Simulation summary

Calculations on the aqueous-phase silicon–germanium bond oxidation of SiH(GeH3)2-GeH3 (a model cluster for SiGe) with H2O2 as the oxidant and F⁻ present (microsolvated by 3 additional waters, 1 M etchant with its components preassociated, oxidation via a stepwise route) with ωB97M-V/SMD//B3LYP-D4 (remark: this method missed its lab check) yield an electronic energy of the reactant complex relative to the separated reactants of -25.6 kJ/mol, an electronic energy of the first transition state relative to the separated reactants (Si-O forms and 2 H transfers) of 39.8 kJ/mol, an electronic energy of the intermediate relative to the separated reactants (adduct) of 25.0 kJ/mol, an electronic energy of the second transition state relative to the separated reactants (Ge-O forms, Si-Ge breaks, O-O breaks and H transfer) of 67.8 kJ/mol and an electronic energy of the product complex relative to the separated reactants of -435.4 kJ/mol.
Calculations on the aqueous reaction of water with the InAs model cluster In(OH)2(H2O)-AsH2 that breaks the In–As bond (no further explicit waters, etchant at 1 mol/L, hydrolysis) with ωB97M-V/SMD//B3LYP-D4 (remark: this method missed its lab check; includes the metal's uptake of water; the metal may hold too few waters) yield an electronic energy of the reactant complex relative to the separated reactants of -34.6 kJ/mol, an electronic energy of the first transition state relative to the separated reactants (2 H transfers) of 94.6 kJ/mol, an electronic energy of the intermediate relative to the separated reactants (with the bond whole and no new group other than water on the metal) of 29.6 kJ/mol, an electronic energy of the second transition state relative to the separated reactants (In-As breaks) of 47.6 kJ/mol and an electronic energy of the product complex relative to the separated reactants of 41.9 kJ/mol.
With ωB97M-V/SMD//B3LYP-D4, we obtain for the Si–Ge oxidation reaction between ClO⁻ and the SiH(GeH3)(OH)–GeH3 molecular cluster model of SiGe in aqueous solution (+3 explicit H2O, 1 M etchant, 1-step oxidation) (remark: this method missed its lab check) an electronic energy of the reactant complex relative to the separated reactants of -48.9 kJ/mol, an electronic energy of the transition state relative to the separated reactants (Si-O forms, Ge-O forms, Si-Ge breaks and O-Cl breaks) of -32.4 kJ/mol and an electronic energy of the product complex relative to the separated reactants of -495.5 kJ/mol.
Calculations on the reaction in which water breaks the Si-F bond of aqueous Si(OH)3-F (1 M etchant, no further explicit water, associative path) with ωB97M-V/SMD//B3LYP-D4 (remark: this method missed its lab check) yield an electronic energy of the reactant complex relative to the separated reactants of -22.2 kJ/mol, an electronic energy of the first transition state relative to the separated reactants (Si-O forms) of 6.2 kJ/mol, an electronic energy of the intermediate relative to the separated reactants (adduct) of -6.0 kJ/mol, an electronic energy of the second transition state relative to the separated reactants (Si-F breaks and H transfer) of 91.9 kJ/mol and an electronic energy of the product complex relative to the separated reactants of 12.4 kJ/mol.
With ωB97M-V/SMD//B3LYP-D4, we obtain for the aqueous reaction of water with the SiO2 model cluster Si(OH)2F-OSiH3 that breaks the Si–O bond (1 additional explicit water molecule(s), neat water, associative pathway) (remark: this method missed its lab check) an electronic energy of the reactant complex relative to the separated reactants of -38.1 kJ/mol, an electronic energy of the first transition state relative to the separated reactants (Si-O forms) of -9.6 kJ/mol, an electronic energy of the first intermediate relative to the separated reactants (adduct) of -18.0 kJ/mol, an electronic energy of the second transition state relative to the separated reactants (2 H transfers) of 22.8 kJ/mol, an electronic energy of the third transition state relative to the separated reactants (Si-O breaks) of -1.4 kJ/mol and an electronic energy of the product complex relative to the separated reactants of -22.3 kJ/mol.
Calculations on HCl-induced Hf–N bond rupture in the oxidized hafnium nitride surface model HfF3-NH2 under aqueous conditions (reactants plus 3 explicit H2O, preformed etchant complex conc. 1 M, incoming group attaches to the metal first) with ωB97M-V/SMD//B3LYP-D4 (remark: this method missed its lab check; includes the metal's uptake of water; the metal may hold too few waters) yield an electronic energy of the reactant complex relative to the separated reactants of -240.9 kJ/mol, an electronic energy of the first transition state relative to the separated reactants (Hf-Cl forms) of -230.3 kJ/mol, an electronic energy of the intermediate relative to the separated reactants (with the bond whole and a new group other than water on the metal) of -244.1 kJ/mol, an electronic energy of the second transition state relative to the separated reactants (Hf-N breaks and H transfer) of -206.1 kJ/mol and an electronic energy of the product complex relative to the separated reactants of -259.6 kJ/mol.